Computed values

When the reaction HfH* + 3 F* → Hf vacancy + HfHF3(g) at a top Hf atom (originally bonded to 6 F; already out on the surface, 6.3 Å from its lattice site) on HfO2(-111) (monoclinic, fluorinated surface, 18.3 F/nm²) (in a rebuilt form of the surface, 1.31 nm² cell) is calculated with RPBE//r2SCAN+rVV10 (remark: not checked against measurements; the surface has many rebuilt forms, and lower ones may exist; the surface is metastable, as it has a lower form), the energy change on desorption of the etch product is 0.08 eV.
We ran rev-vdW-DF2//r2SCAN+rVV10 on the reaction GaBr2* + F* → Ga vacancy + GaFBr2(g) at a top Ga atom (originally bonded to 5 F) on GaF3(01-12) at its fivefold site (2.01 nm² cell) (remark: not checked against measurements; a state may be metastable) and found that its energy change on desorption of the etch product is 2.79 eV.
When the reaction Sn(HCOO)3* + F* → Sn vacancy + SnF(HCOO)3(g) at a top Sn atom (originally bonded to 6 F) on (001)-oriented SnF4 surface (1.65 nm² cell) is calculated with ωB97M-V//r2SCAN+rVV10 (remark: not checked against measurements), the energy change on desorption of the etch product is 3.73 eV.
We ran rev-vdW-DF2//r2SCAN+rVV10 on the reaction Hf(hfac)2* + 2 F* → Hf vacancy + HfF2(hfac)2(g) at a top Hf atom (originally bonded to 6 F) on (-111)-oriented HfF4 surface (1.78 nm² cell) (remark: not checked against measurements) and found that its energy change on desorption of the etch product is 2.57 eV.
We ran r2SCAN+rVV10 on the reaction Sn(py)* + 4 F* → Sn vacancy + SnF4(py)(g) (py = pyridine) at a top Sn atom (originally bonded to 5 O and 1 F) on surface-fluorinated rutile-type SnO2(110) with an areal F density of 9.3 nm⁻² (1.29 nm² cell) (remark: not checked against measurements; a state may be metastable; sensitive to the slab's thickness) and found that its energy change on desorption of the etch product is 4.17 eV.
We ran HSE06-D3(BJ)//r2SCAN+rVV10 on the reaction Ni(tfac)2* + 2 H* (on O) → Ni vacancy holding 2 H + Ni(tfac)2(g) (tfac = trifluoroacetylacetonate) at a top Ni atom (originally bonded to 5 O) on adsorbate-free NiO(100) (1.38 nm² cell) (remark: not checked against measurements; another spin state is close in energy; crowded by its periodic images) and found that its energy change on desorption of the etch product is 3.07 eV.
We ran rev-vdW-DF2//r2SCAN+rVV10 on the reaction La(acnac)3* → La vacancy + La(acnac)3(g) (acnac = 4-iminopent-2-en-2-olate) at a top La atom (originally bonded to 9 F) on (0001)-oriented LaF3 surface (1.33 nm² cell) (remark: not checked against measurements; a state may be metastable; crowded by its periodic images) and found that its energy change on desorption of the etch product is 3.71 eV.
We ran rev-vdW-DF2//r2SCAN+rVV10 on the reaction GaCl3(CO)* + 3 H* (on O) → Ga vacancy holding 3 H + GaCl3(CO)(g) at a top Ga atom (originally bonded to 3 O) on bare β-Ga2O3(010) (1.37 nm² cell) (remark: not checked against measurements; a state may be metastable; the surface is metastable, as it has a lower form) and found that its energy change on desorption of the etch product is 2.66 eV.
When the reaction La(THF)2* + 3 Cl* → La vacancy + LaCl3(THF)2(g) at a top La atom (originally bonded to 8 Cl) on LaCl3(10-10) (1.96 nm² cell) is calculated with ωB97M-V//r2SCAN+rVV10 (remark: not checked against measurements; a state may be metastable), the energy change on desorption of the etch product is 4.88 eV.
When the reaction MgCl2(THF)* + 2 H* (on O) → Mg vacancy holding 2 H + MgCl2(THF)(g) at a top Mg atom (originally bonded to 5 O) on adsorbate-free MgO(100) (1.41 nm² cell) is calculated with r2SCAN+rVV10 (remark: not checked against measurements; a state may be metastable), the energy change on desorption of the etch product is 3.27 eV.
When the reaction Cu(en)* + Cl* → Cu vacancy + CuCl(en)(g) (en = ethylenediamine) at a top Cu atom (originally bonded to 3 Cl) on (110)-oriented CuCl surface (1.60 nm² cell) is calculated with r2SCAN+rVV10 (remark: not checked against measurements; the whole slab distorted, so it may not be the real surface), the energy change on desorption of the etch product is 2.57 eV.
We ran RPBE//r2SCAN+rVV10 on the reaction Hf(OCH3)* + 3 F* → HfF3(OCH3)(g) at the added Hf atom (originally bonded to 6 F) on HfF4(100) with one added HfF4 unit (1.52 nm² cell) (remark: not checked against measurements) and found that its energy change on desorption of the etch product is -0.56 eV.
When the reaction Y(HCOO)2* + F* → Y vacancy + YF(HCOO)2(g) at a top Y atom (originally bonded to 8 F) on YF3(010) (1.66 nm² cell) is calculated with ωB97M-V//r2SCAN+rVV10 (remark: not checked against measurements), the energy change on desorption of the etch product is 6.48 eV.
We ran RPBE//r2SCAN+rVV10 on the reaction Al(NMe3)* + 3 F* → Al vacancy + AlF3(NMe3)(g) at a top Al atom (originally bonded to 6 F) on alpha-AlF3 (01-12), 6-fold coordinated site (1.92 nm² cell) (remark: not checked against measurements; a state may be metastable) and found that its energy change on desorption of the etch product is 2.17 eV.
When the reaction Hf(C2H5)* + 3 F* → Hf vacancy + HfF3(C2H5)(g) at a top Hf atom (originally bonded to 6 F) on amorphous HfOF2 (a-HfOF2) (1.39 nm² cell) is calculated with ωB97M-V//r2SCAN+rVV10 (remark: not checked against measurements; a state may be metastable; one site of one small amorphous model), the energy change on desorption of the etch product is 3.02 eV.
When the reaction ZrBr* + 3 F* → Zr vacancy + ZrF3Br(g) at a top Zr atom (originally bonded to 6 F) on amorphous ZrF4 (a-ZrF4) (1.39 nm² cell) is calculated with HSE06-D3(BJ)//r2SCAN+rVV10 (remark: not checked against measurements; one site of one small amorphous model), the energy change on desorption of the etch product is 2.71 eV.
We ran r2SCAN+rVV10 on the reaction Pd(NMe3)2* + 2 Cl* → Pd vacancy + PdCl2(NMe3)2(g) at a top Pd atom (originally bonded to 4 Cl) on α-PdCl2(110) (1.55 nm² cell) (remark: not checked against measurements; a state may be metastable) and found that its energy change on desorption of the etch product is 2.58 eV.
When the reaction Mg(OCH3)2* → Mg vacancy + Mg(OCH3)2(g) at a top Mg atom (originally bonded to 5 F) on (110)-oriented MgF2 surface (1.58 nm² cell) is calculated with HSE06-D3(BJ)//r2SCAN+rVV10 (remark: not checked against measurements; a state may be metastable), the energy change on desorption of the etch product is 6.02 eV.
We ran RPBE//r2SCAN+rVV10 on the reaction YCl3(THF)* + 3 H* (on O) → Y vacancy holding 3 H + YCl3(THF)(g) at a top Y atom (originally bonded to 5 O) on bare bixbyite Y2O3(111) (1.94 nm² cell) (remark: not checked against measurements; a state may be metastable) and found that its energy change on desorption of the etch product is 3.76 eV.
We ran RPBE//r2SCAN+rVV10 on the reaction Pb(acac)2* → Pb vacancy + Pb(acac)2(g) at a top Pb atom (originally bonded to 7 F) on PbF2 (β polymorph), (111) surface (1.35 nm² cell) (remark: not checked against measurements; a state may be metastable; may include a rearrangement of the surface; the vacancy's form may be peculiar to r2SCAN+rVV10) and found that its energy change on desorption of the etch product is 1.19 eV.
When the reaction Cd(TMEDA)* + 2 F* → Cd vacancy + CdF2(TMEDA)(g) (TMEDA = tetramethylethylenediamine) at a top Cd atom (originally bonded to 7 F) on (111)-oriented CdF2 surface (1.50 nm² cell) is calculated with HSE06-D3(BJ)//r2SCAN+rVV10 (remark: not checked against measurements), the energy change on desorption of the etch product is 4.08 eV.
When the reaction In(N2H4)2* + 3 F* → In vacancy + InF3(N2H4)2(g) at a top In atom (originally bonded to 6 F) on (01-12)-oriented InF3 surface (1.17 nm² cell) is calculated with r2SCAN+rVV10 (remark: not checked against measurements; a state may be metastable), the energy change on desorption of the etch product is 5.14 eV.
We ran rev-vdW-DF2//r2SCAN+rVV10 on the reaction Cu(NMe2)* + Cl* → Cu vacancy + CuCl(NMe2)(g) at a top Cu atom (originally bonded to 4 Cl) on (001)-oriented CuCl2 surface (1.67 nm² cell) (remark: not checked against measurements; a lower magnetic state may exist; its electronic state is in doubt) and found that its energy change on desorption of the etch product is 2.08 eV.
When the reaction Ba(CO)* + 2 F* → Ba vacancy + BaF2(CO)(g) at a top Ba atom (originally bonded to 7 F) on (111)-oriented BaF2 surface (1.48 nm² cell) is calculated with rev-vdW-DF2//r2SCAN+rVV10 (remark: not checked against measurements), the energy change on desorption of the etch product is 5.43 eV.
We ran rev-vdW-DF2//r2SCAN+rVV10 on the reaction Sc(tfac)* + 2 F* → Sc vacancy + ScF2(tfac)(g) (tfac = trifluoroacetylacetonate) at a top Sc atom (originally bonded to 5 F) on ScF3(100) at its fivefold site (1.62 nm² cell) (remark: not checked against measurements; includes a rearrangement of the surface; the vacancy's form may be peculiar to r2SCAN+rVV10) and found that its energy change on desorption of the etch product is 5.13 eV.
We ran HSE06-D3(BJ)//r2SCAN+rVV10 on the reaction Mn(CNCH3)* + 2 Cl* → Mn vacancy + MnCl2(CNCH3)(g) at a top Mn atom (originally bonded to 5 Cl) on MnCl2(10-14) (1.58 nm² cell) (remark: not checked against measurements) and found that its energy change on desorption of the etch product is 2.96 eV.
We ran rev-vdW-DF2//r2SCAN+rVV10 on the reaction Cu(NH3)* + Br* → Cu vacancy + CuBr(NH3)(g) at a top Cu atom (originally bonded to 3 Br) on (110)-oriented CuBr surface (1.78 nm² cell) (remark: not checked against measurements; the whole slab distorted, so it may not be the real surface) and found that its energy change on desorption of the etch product is 1.45 eV.
When the reaction NiCl2(py)* → NiCl2(py)(g) (py = pyridine) at the added Ni atom (originally bonded to 3 Ni) on Ni(111) with an adatom (1.30 nm² cell) is calculated with rev-vdW-DF2//r2SCAN+rVV10 (remark: not checked against measurements; a state may be metastable), the energy change on desorption of the etch product is 3.67 eV.
When the reaction Zn(OCH3)2* → Zn(OCH3)2(g) at the added Zn atom (originally bonded to 5 F) on ZnF2(110) with one added ZnF2 unit (1.65 nm² cell) is calculated with HSE06-D3(BJ)//r2SCAN+rVV10 (remark: not checked against measurements), the energy change on desorption of the etch product is 2.70 eV.
We ran HSE06-D3(BJ)//r2SCAN+rVV10 on the reaction Ca(TMEDA)* + 2 F* → Ca vacancy + CaF2(TMEDA)(g) (TMEDA = tetramethylethylenediamine) at a top Ca atom (originally bonded to 7 F) on (111)-oriented CaF2 surface (1.52 nm² cell) (remark: not checked against measurements) and found that its energy change on desorption of the etch product is 5.78 eV.
When the reaction Fe(OCH3)3* + 3 H* (on O) → Fe vacancy holding 3 H + Fe(OCH3)3(g) at a top Fe atom (originally bonded to 5 O) on bare α-Fe2O3(01-12) (1.35 nm² cell) is calculated with rev-vdW-DF2//r2SCAN+rVV10 (remark: not checked against measurements), the energy change on desorption of the etch product is 3.14 eV.
When the reaction In(tfac)2* + F* → In vacancy + InF(tfac)2(g) (tfac = trifluoroacetylacetonate) at a top In atom (originally bonded to 3 O and 3 F) on fluorinated In2O3(111) surface of the bixbyite phase at a F coverage of 3.4 nm⁻² (1.78 nm² cell) is calculated with rev-vdW-DF2//r2SCAN+rVV10 (remark: not checked against measurements; a state may be metastable), the energy change on desorption of the etch product is 3.97 eV.